DFT results

Calculations on Pt6AlIn [P4/mmm] (P4/mmm ordered phase, 33% dissimilar pairs) with r2SCAN yield a density of states within about 0.4 eV of the Fermi level of 0.606 states/eV per atom and an energy relative to the Fm-3m order of -23.59 meV/atom. Calculations on URh2Pb2 [I4/mmm] with PBEsol yield a density of states within about 0.4 eV of the Fermi level of 1.789 states/eV per atom and a largest spin moment on one atom of 2.596 μB. With TM, we obtain for Mo2IrNiSi2 [F-43m] (at 4 GPa) a density of states within about 0.4 eV of the Fermi level of 0.931 states/eV per atom. With HSEsol, we obtain for CoNiAl12 [P-1] a density of states within about 0.4 eV of the Fermi level of 0.310 states/eV per atom. With v2-sregTM, we obtain for Mn4FeCoAl6 [Amm2] a density of states within about 0.4 eV of the Fermi level of 0.620 states/eV per atom, a spin polarisation near the Fermi level of -60.15 % and a largest spin moment on one atom of 2.248 μB. With PBEsol, we obtain for anticotunnite Mg2Si ([001] axis strained uniaxially by +0.8%) a density of states within about 0.4 eV of the Fermi level of 0.235 states/eV per atom, an energy relative to the unstrained cell of 0.460 meV/atom and a uniaxial stress, positive in tension of 0.802 GPa. Calculations on MnCoO4 [P2_1] with rVV10+SOC (remark: doubtful) yield a density of states within about 0.4 eV of the Fermi level of 0.513 states/eV per atom, a largest spin moment on one atom of 2.668 μB and a largest orbital moment on one atom, in size of 0.023 μB. With OFR2, we obtain for Ru7Ge3Si [P-6m2] a density of states within about 0.4 eV of the Fermi level of 0.953 states/eV per atom, a spin polarisation near the Fermi level of -5.26 % and a largest spin moment on one atom of 0.861 μB. With PBEsol, we obtain for TaNb2Mo8 [C2/m] (-1% biaxial strain in the (001) plane) a density of states within about 0.4 eV of the Fermi level of 0.519 states/eV per atom, an energy relative to the unstrained cell of 3.546 meV/atom and a mean in-plane stress, positive in tension of -3.676 GPa. Calculations on VO2 [Cmcm] ((001)-plane biaxial strain: +2.25%) with mBEEF (remark: doubtful: the cells may be in different spin or electronic states, so their differences needn't come from the stated change) yield a density of states within about 0.4 eV of the Fermi level of 0.200 states/eV per atom. With MS0, we obtain for La4ZnCdAs8 [I-42m] ([100] axis strained uniaxially by +1.5%) a density of states within about 0.4 eV of the Fermi level of 0.253 states/eV per atom. With AM05, we obtain for NbMoSn2S8 [C2/m] a density of states within about 0.4 eV of the Fermi level of 0.463 states/eV per atom. With BLYP, we obtain for Nb4Mo8IrRh3 [Cm] a density of states within about 0.4 eV of the Fermi level of 1.132 states/eV per atom. With TM, we obtain for Hf3PtTe8 [P-3m1] a density of states within about 0.4 eV of the Fermi level of 0.276 states/eV per atom. Calculations on Pd4Co4Si3Ge [Pm] with r2SCAN yield a density of states within about 0.4 eV of the Fermi level of 0.481 states/eV per atom, a spin polarisation near the Fermi level of -28.51 % and a largest spin moment on one atom of 1.534 μB. Calculations on TaW3Se8 [P-6m2] ([11-20] axis strained uniaxially by +2%) with LDA yield a density of states within about 0.4 eV of the Fermi level of 0.201 states/eV per atom. With LDA, we obtain for Ta7Au6 [R-3m] a density of states within about 0.4 eV of the Fermi level of 0.821 states/eV per atom. Calculations on PbVO3 [P4/mmm] with OFR2 yield a density of states within about 0.4 eV of the Fermi level of 0.412 states/eV per atom. With PBEsol, we obtain for Hf4MoS8Te2 [P3m1] a density of states within about 0.4 eV of the Fermi level of 0.328 states/eV per atom. With PBEsol, we obtain for 4Hb-TaSe2 [P63/mmc] a density of states within about 0.4 eV of the Fermi level of 0.554 states/eV per atom. With r2SCAN, we obtain for TaRuP [Pnma] a density of states within about 0.4 eV of the Fermi level of 0.301 states/eV per atom. Calculations on NbTe2 [P63/mmc] (+1% biaxial strain in the (0001) plane) with vdW-DF2 yield a density of states within about 0.4 eV of the Fermi level of 0.695 states/eV per atom. Calculations on Cr2ZrTiN4 [C2/m] (spins 120° spiral) with PBEsol yield a density of states within about 0.4 eV of the Fermi level of 0.656 states/eV per atom, a largest spin moment on one atom of 1.791 μB and an energy relative to the parallel start of 209.1 meV per Cr atom. Calculations on C14H8CuP6O2 [P-1] (pressure: 3 GPa) with rVV10 yield a density of states within about 0.4 eV of the Fermi level of 0.104 states/eV per atom.